Calculated properties

a-Ga₂O₃, Ga atom (bonded to 5 O; 3.57 Å from the defect) at interstitial H (charge +1; as a hydroxyl; nearest metals Ga at 2.4 Å, Ga at 2.4 Å, Ga at 2.6 Å, Ga at 2.7 Å and Ga at 3.4 Å) | DFT (r2SCAN) (remark: not checked against measurements; a learned potential made the glass; without the cell's charged background, about 0.2 eV higher per unit of positive charge; with the core hole its sign may differ) | initial-state Ga 1s binding-energy shift (relative to its element's mean in the defect-free film): -0.08 eV | initial-state Ga 1s binding-energy shift (relative to the same atom without the defect): 0.17 eV
a-Ga-Zn-O (cation ratio Ga:Zn = 5:1), Ga atom (neighbours O at 1.87, 1.88, 1.90 and 1.92 Å; nearest metal Ga at 2.94 Å; 2.16 Å from the defect) at an O vacancy (charge +2; the missing O was bonded to 3 Ga; nearest metals Ga at 1.9 Å, Ga at 2.2 Å, Ga at 2.3 Å, Ga at 3.0 Å and Ga at 3.5 Å) | DFT (r2SCAN) (remark: not checked against measurements; a learned potential made the glass; without the cell's charged background, about 0.2 eV higher per unit of positive charge; with the core hole its sign may differ) | initial-state Ga 1s binding-energy shift (relative to its element's mean in the defect-free film): 0.58 eV | initial-state Ga 1s binding-energy shift (relative to the same atom without the defect): 0.56 eV
a-Ga-Zn-O (cation ratio Ga:Zn = 2:1), Ga atom (bonded to 4 O; 3.71 Å from the defect) at interstitial H (charge -1; as a hydroxyl; nearest metals Ga at 2.4 Å, Ga at 2.6 Å, Ga at 2.9 Å, Zn at 3.0 Å and Ga at 3.1 Å) | DFT (r2SCAN) (remark: not checked against measurements; a learned potential made the glass; metals trap two of the electrons; without the cell's charged background, about 0.2 eV higher per unit of positive charge; with the core hole its sign may differ) | initial-state Ga 1s binding-energy shift (relative to its element's mean in the defect-free film): -0.37 eV | initial-state Ga 1s binding-energy shift (relative to the same atom without the defect): 0.06 eV
a-In-Ga-O (cation ratio In:Ga = 1:1), Ga atom (with a share of the trapped electrons; neighbours O at 1.89, 1.91, 2.06 and 2.08 Å; nearest metal In at 2.75 Å; 1.75 Å from the defect) at an O vacancy (charge 0; the missing O was bonded to 1 In and 2 Ga; nearest metals In at 1.5 Å, Ga at 1.8 Å, Ga at 2.5 Å, Ga at 3.0 Å and Ga at 3.6 Å) | DFT (r2SCAN) (remark: not checked against measurements; a learned potential made the glass; with the core hole its sign may differ) | initial-state Ga 1s binding-energy shift (relative to its element's mean in the defect-free film): 0.27 eV | initial-state Ga 1s binding-energy shift (relative to the same atom without the defect): 0.34 eV
a-In-Ga-O (cation ratio In:Ga = 1:5), Ga atom (bonded to 5 O; 3.95 Å from the defect) at an O vacancy with one H 2.2 Å away (charge -1; as H on metal; the missing O was bonded to 3 Ga; the metals nearest to the vacant site are Ga at 1.5 Å, Ga at 1.6 Å, Ga at 2.2 Å, In at 3.2 Å and Ga at 3.4 Å) | DFT (r2SCAN) (remark: not checked against measurements; a learned potential made the glass; metals trap two of the electrons, and in HSE06 such forms are almost never as stable as charge +1; without the cell's charged background, about 0.2 eV higher per unit of positive charge; with the core hole its sign may differ) | initial-state Ga 1s binding-energy shift (relative to its element's mean in the defect-free film): -0.31 eV | initial-state Ga 1s binding-energy shift (relative to the same atom without the defect): -0.23 eV
amorphous In-Ga-Zn oxide (In:Ga:Zn = 3:1:1), Ga atom (bonded to 4 O; 3.91 Å from the defect) at an O vacancy holding two H (charge 0; as two H on metals; the missing O was bonded to 3 In and 1 Zn; nearest metals In at 2.1 Å, In at 2.1 Å, Zn at 2.3 Å, In at 2.5 Å and Zn at 2.9 Å) | DFT (r2SCAN) (remark: not checked against measurements; a learned potential made the glass; with the core hole its sign may differ) | initial-state Ga 1s binding-energy shift (relative to its element's mean in the defect-free film): -0.32 eV | initial-state Ga 1s binding-energy shift (relative to the same atom without the defect): -0.05 eV
amorphous In-Ga-Zn-O (In:Ga:Zn = 1:4:1), Ga atom (with a share of the trapped electrons; neighbours O at 1.83, 1.88 and 1.94 Å; nearest metal Zn at 2.40 Å; 1.74 Å from the defect) at an O vacancy (charge 0; the missing O was bonded to 1 Ga and 2 Zn; nearest metals Zn at 1.5 Å, Ga at 1.7 Å, Zn at 1.9 Å, Ga at 3.2 Å and In at 3.6 Å) | DFT (r2SCAN) (remark: not checked against measurements; a learned potential made the glass; includes a lasting rearrangement of the glass; with the core hole its sign may differ) | initial-state Ga 1s binding-energy shift (relative to its element's mean in the defect-free film): 0.00 eV | initial-state Ga 1s binding-energy shift (relative to the same atom without the defect): 0.46 eV
a-Ga-Zn-O (cation ratio Ga:Zn = 1:1), Ga atom (bonded to 4 O; 3.05 Å from the defect) at an O vacancy (charge +2; the missing O was bonded to 2 Ga and 1 Zn; nearest metals Ga at 3.0 Å, Zn at 3.0 Å, Ga at 3.0 Å, Ga at 3.0 Å and Ga at 3.7 Å) | DFT (r2SCAN) (remark: not checked against measurements; a learned potential made the glass; includes a lasting rearrangement of the glass; without the cell's charged background, about 0.2 eV higher per unit of positive charge; with the core hole its sign may differ) | initial-state Ga 1s binding-energy shift (relative to its element's mean in the defect-free film): 0.33 eV | initial-state Ga 1s binding-energy shift (relative to the same atom without the defect): 0.27 eV
amorphous In-Ga-Zn-O (In:Ga:Zn = 1:2:1), Ga atom (bonded to 5 O; 2.92 Å from the defect) at interstitial H (charge +1; as a hydroxyl; nearest metals Ga at 2.3 Å, In at 2.6 Å, Ga at 2.8 Å, Ga at 2.8 Å and Ga at 2.9 Å) | DFT (r2SCAN) (remark: not checked against measurements; a learned potential made the glass; without the cell's charged background, about 0.2 eV higher per unit of positive charge; with the core hole its sign may differ) | initial-state Ga 1s binding-energy shift (relative to its element's mean in the defect-free film): 0.27 eV | initial-state Ga 1s binding-energy shift (relative to the same atom without the defect): 0.21 eV
amorphous In-Ga-Zn-O (In:Ga:Zn = 3:2:1), Ga atom (bonded to 4 O; 2.95 Å from the defect) at an O vacancy (charge +2; the missing O was bonded to 1 In and 2 Ga; nearest metals Ga at 1.7 Å, In at 2.4 Å, Ga at 2.9 Å, Ga at 3.0 Å and In at 3.4 Å) | DFT (r2SCAN) (remark: not checked against measurements; a learned potential made the glass; includes a lasting rearrangement of the glass; without the cell's charged background, about 0.2 eV higher per unit of positive charge; with the core hole its sign may differ) | initial-state Ga 1s binding-energy shift (relative to its element's mean in the defect-free film): 0.03 eV | initial-state Ga 1s binding-energy shift (relative to the same atom without the defect): 0.27 eV
amorphous In-Ga-Zn-O (In:Ga:Zn = 1:3:6), Ga atom (bonded to 4 O; 2.55 Å from the defect) at interstitial H (charge -1; as H on metal; nearest metals Zn at 1.6 Å, Zn at 1.8 Å, Ga at 2.5 Å, Zn at 3.1 Å and In at 3.2 Å) | DFT (r2SCAN) (remark: not checked against measurements; a learned potential made the glass; usually not the lowest form at this charge; without the cell's charged background, about 0.2 eV higher per unit of positive charge; with the core hole its sign may differ) | initial-state Ga 1s binding-energy shift (relative to its element's mean in the defect-free film): 0.46 eV | initial-state Ga 1s binding-energy shift (relative to the same atom without the defect): 0.11 eV
InGaZnO₄ in a low-density amorphous state at 4.75 g/cm³, Ga atom (bonded to 4 O; to 5 O without the defect; 2.40 Å from the defect) at an O vacancy (charge +2; the missing O was bonded to 3 In and 1 Ga; nearest metals In at 2.0 Å, In at 2.2 Å, Ga at 2.4 Å, In at 2.8 Å and Zn at 3.6 Å) | DFT (r2SCAN) (remark: not checked against measurements; a learned potential made the glass; includes a lasting rearrangement of the glass; without the cell's charged background, about 0.2 eV higher per unit of positive charge; with the core hole its sign may differ) | initial-state Ga 1s binding-energy shift (relative to its element's mean in the defect-free film): -0.21 eV | initial-state Ga 1s binding-energy shift (relative to the same atom without the defect): -0.23 eV
a-Ga-Zn-O (cation ratio Ga:Zn = 1:2), Ga atom (bonded to 4 O; 3.64 Å from the defect) at interstitial H (charge -1; as H on metal; nearest metals Ga at 1.6 Å, Zn at 2.9 Å, Zn at 3.1 Å, Ga at 3.2 Å and Zn at 3.4 Å) | DFT (r2SCAN) (remark: not checked against measurements; a learned potential made the glass; usually not the lowest form at this charge; without the cell's charged background, about 0.2 eV higher per unit of positive charge; with the core hole its sign may differ) | initial-state Ga 1s binding-energy shift (relative to its element's mean in the defect-free film): 0.17 eV | initial-state Ga 1s binding-energy shift (relative to the same atom without the defect): -0.17 eV
amorphous In-Ga-Zn-O (In:Ga:Zn = 3:1:2), Ga atom (with a share of the trapped electrons; neighbours O at 1.87, 1.88 and 1.91 Å; nearest metal In at 2.73 Å; 2.6 Å from the defect) at interstitial H (charge -1; as a hydroxyl; nearest metals Ga at 2.6 Å, In at 2.7 Å, In at 2.7 Å, Zn at 2.8 Å and Zn at 2.8 Å) | DFT (r2SCAN) (remark: not checked against measurements; a learned potential made the glass; metals trap two of the electrons, and in HSE06 such forms are almost never as stable as charge +1; includes a lasting rearrangement of the glass; without the cell's charged background, about 0.2 eV higher per unit of positive charge; with the core hole its sign may differ) | initial-state Ga 1s binding-energy shift (relative to its element's mean in the defect-free film): 0.33 eV | initial-state Ga 1s binding-energy shift (relative to the same atom without the defect): 0.05 eV
amorphous In-Ga-Zn oxide (In:Ga:Zn = 2:3:1), Ga atom (bonded to 4 O; 2.78 Å from the defect) at an O vacancy holding one H (charge +1; as H on metal; the missing O was bonded to 1 In and 2 Ga; nearest metals Ga at 1.6 Å, In at 2.5 Å, Ga at 2.8 Å, Ga at 2.8 Å and In at 3.2 Å) | DFT (r2SCAN) (remark: not checked against measurements; a learned potential made the glass; includes a lasting rearrangement of the glass; without the cell's charged background, about 0.2 eV higher per unit of positive charge; with the core hole its sign may differ) | initial-state Ga 1s binding-energy shift (relative to its element's mean in the defect-free film): 0.46 eV | initial-state Ga 1s binding-energy shift (relative to the same atom without the defect): 0.20 eV
amorphous In-Ga-Zn-O (In:Ga:Zn = 2:1:3), Ga atom (bonded to 5 O; 2.51 Å from the defect) at interstitial H (charge -1; as a hydroxyl; nearest metals Zn at 2.4 Å, Zn at 2.5 Å, Ga at 2.5 Å, In at 2.8 Å and Ga at 3.0 Å) | DFT (r2SCAN) (remark: not checked against measurements; a learned potential made the glass; metals trap two of the electrons, and in HSE06 such forms are almost never as stable as charge +1; includes a lasting rearrangement of the glass; without the cell's charged background, about 0.2 eV higher per unit of positive charge; with the core hole its sign may differ) | initial-state Ga 1s binding-energy shift (relative to its element's mean in the defect-free film): -0.01 eV | initial-state Ga 1s binding-energy shift (relative to the same atom without the defect): -0.19 eV
a-In-Ga-O (cation ratio In:Ga = 1:2), Ga atom (bonded to 5 O; to 4 O without the defect; 2.47 Å from the defect) at interstitial H (charge -1; as a hydroxyl; nearest metals Ga at 2.5 Å, In at 2.7 Å, Ga at 3.1 Å, In at 3.2 Å and Ga at 3.2 Å) | DFT (r2SCAN) (remark: not checked against measurements; a learned potential made the glass; the structure isn't a minimum in HSE06; metals trap two of the electrons, and in HSE06 such forms are almost never as stable as charge +1; includes a lasting rearrangement of the glass; without the cell's charged background, about 0.2 eV higher per unit of positive charge; with the core hole its sign may differ) | initial-state Ga 1s binding-energy shift (relative to its element's mean in the defect-free film): -0.37 eV | initial-state Ga 1s binding-energy shift (relative to the same atom without the defect): 0.08 eV